Hf0.5Zr0.5O2 (polar orthorhombic, No. 29) doped with Ge and Ti on 3.12% and 3.12% of the cation sites respectively, stress-free, one quasi-random Hf15Zr15GeTiO64 cell, uniform polarization reversal with the polar and spacer layers swapping roles; LDA (remark: not checked against measurements; the band's highest image may be no saddle; another path to the same state is lower); activation barrier for ferroelectric switching: 107.9 meV per formula unit
Pca2₁ Hf0.5Zr0.5O2 with 3.12% Sr on cation sites, compensated by vacancies on 1.56% of O sites, (111) film at 0% biaxial strain, one quasi-random Zr16Hf15SrO63 cell, uniform polarization reversal with oxygen crossing the cation planes, through Pbcm; r²SCAN (remark: not checked against measurements); activation barrier for ferroelectric switching: 158.1 meV per formula unit; ΔE between final and initial polarization states, E_final − E_initial, with dopants kept on their original sites: 0.8 meV per formula unit; half the switched polarization along c: 66.4 μC/cm²
O-doped wurtzite AlN with O on 6.25% of anion sites and charge-compensating vacancies on 2.08% of cation sites, (0001) film at -3% biaxial strain, Al47N45O3 cell, lowest unconstrained path found for polarization reversal in 48 formula units; r2SCAN+rVV10 (remark: not checked against measurements); activation barrier for ferroelectric switching: 97.3 meV per formula unit
wurtzite AlN with Zn on 16.7% of the cation sites and Zr on 16.7% of the cation sites, (0001) film at -2% biaxial strain, one quasi-random Al32Zn8Zr8N48 cell, lowest unconstrained path found for polarization reversal in 48 formula units; GGA-PBEsol (remark: not checked against measurements); activation barrier for ferroelectric switching: 68.7 meV per formula unit
ZrO2 (polar orthorhombic, No. 29) doped with Ge and Ti on 6.25% and 6.25% of the cation sites respectively, stress-free, one quasi-random Zr28Ge2Ti2O64 cell, uniform polarization reversal through the tetragonal structure; r2SCAN+rVV10 (remark: not checked against measurements; the polar phase is strongly distorted); activation barrier for ferroelectric switching: 20.9 meV per formula unit; ΔE between final and initial polarization states, E_final − E_initial, with dopants kept on their original sites: 11.6 meV per formula unit; half the switched polarization along c: 35.6 μC/cm²
HfO2 (polar orthorhombic, No. 29) doped with Mg and W on 6.25% and 6.25% of the cation sites respectively, stress-free, one quasi-random Hf28Mg2W2O64 cell, uniform polarization reversal with the polar and spacer layers swapping roles; GGA-PBEsol (remark: not checked against measurements); activation barrier for ferroelectric switching: 65.3 meV per formula unit; ΔE between final and initial polarization states, E_final − E_initial, with dopants kept on their original sites: 3.6 meV per formula unit; half the switched polarization along c: 53.7 μC/cm²
polar orthorhombic (Pca21) Hf0.5Zr0.5O2 with Al on 3.12% of the cation sites, Gd on 3.12% of the cation sites and compensating vacancies on 1.56% of the O sites, stress-free, one quasi-random Hf15Zr15AlGdO63 cell, uniform polarization reversal with the polar and spacer layers swapping roles; HSE06 on r2SCAN+rVV10 geometries (remark: not checked against measurements; the band's highest image may be no saddle; may be too low, as this method's own top may lie elsewhere; another path to the same state is lower); activation barrier for ferroelectric switching: 33.6 meV per formula unit
HfO2 (polar orthorhombic, No. 29) doped with Mg and Mo on 6.25% and 6.25% of the cation sites respectively, stress-free, one quasi-random Hf28Mg2Mo2O64 cell, uniform polarization reversal with the polar and spacer layers swapping roles; GGA-PBEsol (remark: not checked against measurements; another path to the same state is lower); activation barrier for ferroelectric switching: 65.2 meV per formula unit
Pca2₁ ZrO2 with 6.25% Lu on cation sites, compensated by vacancies on 1.56% of O sites, (001) film at -2% biaxial strain, one quasi-random Zr30Lu2O63 cell, uniform polarization reversal with oxygen crossing the cation planes, through Pbcm; LDA (remark: not checked against measurements); activation barrier for ferroelectric switching: 122.8 meV per formula unit; ΔE between final and initial polarization states, E_final − E_initial, with dopants kept on their original sites: 1.3 meV per formula unit; half the switched polarization along c: 67.0 μC/cm²
o-HfO2 (Pca2_1) anion-doped with Se on 3.12% of the anion sublattice, stress-free, Hf32O62Se2 cell, uniform polarization reversal through the tetragonal structure; r2SCAN+rVV10 (remark: not checked against measurements; the tetragonal structure is distorted); activation barrier for ferroelectric switching: 109.9 meV per formula unit; ΔE between final and initial polarization states, E_final − E_initial, with dopants kept on their original sites: 0.0 meV per formula unit; half the switched polarization along c: 61.5 μC/cm²
polar orthorhombic (Pca21) ZrO2 with Be on 3.12% of the cation sites and compensating vacancies on 1.56% of the O sites, (111) film at +2% biaxial strain, one quasi-random Zr31BeO63 cell, lowest unconstrained path found for polarization reversal in 32 formula units; HSE06 on r2SCAN+rVV10 geometries (remark: not checked against measurements); activation barrier for ferroelectric switching: 20.2 meV per formula unit
wurtzite Al0.67Sc0.33N co-doped with Ca (8.33% of cation sites) and Si (8.33% of cation sites), stress-free, one quasi-random Al24Sc16Si4Ca4N48 cell, uniform polarization reversal through the layered hexagonal structure; r2SCAN+rVV10 (remark: not checked against measurements); activation barrier for ferroelectric switching: 118.8 meV per formula unit; ΔE between final and initial polarization states, E_final − E_initial, with dopants kept on their original sites: 6.6 meV per formula unit; half the switched polarization along c: 108.3 μC/cm²
HfO2 (polar orthorhombic, No. 29) doped with Y and P on 6.25% and 6.25% of the cation sites respectively, stress-free, one quasi-random Hf28Y2P2O64 cell, uniform polarization reversal with oxygen crossing the cation planes, through Pbcm; r2SCAN+rVV10 (remark: not checked against measurements); activation barrier for ferroelectric switching: 201.2 meV per formula unit; ΔE between final and initial polarization states, E_final − E_initial, with dopants kept on their original sites: -3.7 meV per formula unit; half the switched polarization along c: 82.0 μC/cm²
wurtzite AlN co-doped with Mg (8.33% of cation sites) and Si (8.33% of cation sites), (0001) film at +3% biaxial strain, one quasi-random Al40Mg4Si4N48 cell, lowest unconstrained path found for polarization reversal in 48 formula units; r²SCAN (remark: not checked against measurements); activation barrier for ferroelectric switching: 70.2 meV per formula unit
Pca2_1 HfO2:(La,Y) with 3.12% La and 3.12% Y on the cation sublattice and 1.56% charge-compensating V_O on the O sublattice, stress-free, one quasi-random Hf30LaYO63 cell, uniform polarization reversal with oxygen crossing the cation planes, through Pbcm; LDA (remark: not checked against measurements); activation barrier for ferroelectric switching: 152.5 meV per formula unit; ΔE between final and initial polarization states, E_final − E_initial, with dopants kept on their original sites: -3.1 meV per formula unit; half the switched polarization along c: 66.0 μC/cm²
polar orthorhombic (Pca21) Hf0.5Zr0.5O2 with Al on 6.25% of the cation sites, Ti on 3.12% of the cation sites and compensating vacancies on 1.56% of the O sites, stress-free, one quasi-random Zr15Hf14Al2TiO63 cell, uniform polarization reversal through the tetragonal structure; HSE06 on r2SCAN+rVV10 geometries (remark: not checked against measurements; the tetragonal structure is distorted); activation barrier for ferroelectric switching: 53.1 meV per formula unit